Q: What does DFT-r2SCAN give for a (10$\bar{1}$4)-oriented rhombohedral HfZrTaW$_{3}$ surface (R3m, rhombohedral)?
A: The surface energy is 3.04 J/m2.

Q: What does DFT-r2SCAN give for a (101)-oriented orthorhombic SrTb$_{2}$Se$_{4}$ surface (Pnma, orthorhombic)?
A: The surface energy is 0.65 J/m2.

Task: estimate the DFT-r2SCAN result for a (102)-oriented tetragonal AgZn$_{2}$InTe$_{4}$ surface (I$\bar{4}$, tetragonal) (remark: may be polar).
Answer: surface energy 0.39 J/m2

Task: estimate the DFT-r2SCAN result for a (10$\bar{1}$2)-oriented hexagonal RaSc(BO$_{3}$)F$_{2}$ surface (P$\bar{6}$2c, hexagonal) (remark: perhaps lowered by a distortion).
Answer: surface energy 0.69 J/m2

Q: What does DFT-r2SCAN give for a (111)-oriented A15 V$_{3}$Ge surface (Pm$\bar{3}$n, cubic)?
A: The surface energy is 2.36 J/m2.

Q: What does r2SCAN+U give for the (11-20) surface of Ba2CrNbO6 (P63/mmc)?
A: The surface energy is 1.24 J/m2.

Task: estimate the r2SCAN+rVV10 result for a (103)-oriented tetragonal V$_{5}$Ru$_{2}$Os surface (I4/mmm, tetragonal).
Answer: surface energy 3.53 J/m2

Task: estimate the r2SCAN+rVV10 result for the (011) surface of Ag2MgSiS4 (Pc).
Answer: surface energy 0.51 J/m2

Q: What does r2SCAN+rVV10 give for a (211)-oriented tetragonal Cu$_{3}$GaTe$_{4}$ surface (I$\bar{4}$2m, tetragonal)?
A: The surface energy is 0.58 J/m2.

Task: estimate the DFT-r2SCAN result for the (11-23) surface of Nb2Fe3Co (P63/mmc).
Answer: surface energy 2.76 J/m2

Q: What does DFT-r2SCAN give for a (110)-oriented cubic AlF$_{3}$ surface?
A: The surface energy is 1.03 J/m2.

Q: What does DFT-r2SCAN give for a (100)-oriented cubic Y$_{3}$InN surface (Pm$\bar{3}$m, cubic)?
A: The surface energy is 1.17 J/m2.

Q: What does DFT-r2SCAN give for the (20-1) surface of monoclinic Lu2O3 (C2/m)?
A: The surface energy is 0.96 J/m2.

Task: estimate the r2SCAN+rVV10 result for the (110) surface of Ca2Si5N8 (Cc) (remark: may be polar).
Answer: surface energy 2.40 J/m2

Task: estimate the DFT-r2SCAN result for a (41$\bar{5}$0)-oriented rhombohedral Gd$_{3}$Pd$_{4}$ surface (R$\bar{3}$, rhombohedral).
Answer: surface energy 1.20 J/m2

Q: What does r2SCAN+rVV10 give for the (010) surface of Na7Cd5 (C2/m)?
A: The surface energy is 0.45 J/m2.

Task: estimate the DFT-r2SCAN result for a (011)-oriented cryolite-type Na$_{3}$InF$_{6}$ surface.
Answer: surface energy 0.48 J/m2

Task: estimate the DFT-r2SCAN result for a (100)-oriented triclinic ZnIn$_{2}$SeS$_{3}$ surface (P1, triclinic) (remark: may be polar).
Answer: surface energy 0.52 J/m2

Task: estimate the DFT-r2SCAN result for a (210)-oriented orthorhombic ordered Mg$_{0.75}$Zn$_{0.25}$S surface (Pmn2$_{1}$, orthorhombic).
Answer: surface energy 0.59 J/m2

Task: estimate the DFT-r2SCAN result for a (201)-oriented L10 FePt surface.
Answer: surface energy 2.16 J/m2

Q: What does DFT-r2SCAN give for a (111)-oriented tetragonal Ta$_{4}$MoMn surface (P4/mmm, tetragonal) (spin polarization neglected)?
A: The surface energy is 3.01 J/m2.

Task: estimate the r2SCAN+rVV10 result for the (20-1) surface of Cs2ZrW3O12 (C2).
Answer: surface energy 0.72 J/m2

Task: estimate the r2SCAN+rVV10 result for a (102)-oriented tetragonal Ba$_{5}$Bi$_{2}$O$_{2}$ surface (P4/mmm, tetragonal).
Answer: surface energy 0.59 J/m2

Task: estimate the DFT-r2SCAN result for a (111)-oriented double perovskite Ba$_{2}$NiWO$_{6}$ surface (remark: may be polar).
Answer: surface energy 1.51 J/m2

Q: What does DFT-r2SCAN give for the (112) surface of Ni2CuB (C2/m) (no spin)?
A: The surface energy is 1.97 J/m2.

Q: What does DFT-r2SCAN give for a (131)-oriented orthorhombic Zr$_{3}$AuS surface (Cmcm, orthorhombic)?
A: The surface energy is 1.45 J/m2.

Task: estimate the DFT-r2SCAN result for a (110)-oriented orthorhombic GeO$_{2}$ surface (Fdd2, orthorhombic).
Answer: surface energy 0.68 J/m2

Q: What does DFT-r2SCAN give for a (131)-oriented orthorhombic Mg$_{2}$InSn$_{3}$ surface (Cmmm, orthorhombic)?
A: The surface energy is 0.40 J/m2.

Q: What does DFT-r2SCAN give for a (100)-oriented cubic Hf$_{3}$N$_{4}$ surface (remark: may be polar)?
A: The surface energy is 2.14 J/m2.

Q: What does DFT-r2SCAN give for a (201)-oriented monoclinic Hf$_{2}$Ni$_{2}$Si$_{3}$ surface (C2/m, monoclinic) (spin polarization neglected)?
A: The surface energy is 1.51 J/m2.

Q: What does DFT-r2SCAN give for a (011)-oriented triclinic Li$_{5}$NbO$_{5}$ surface (P$\bar{1}$, triclinic)?
A: The surface energy is 0.60 J/m2.

Q: What does r2SCAN+rVV10 give for a (201)-oriented tetragonal CaAc$_{2}$Ge$_{2}$ surface (P4/mbm, tetragonal)?
A: The surface energy is 1.09 J/m2.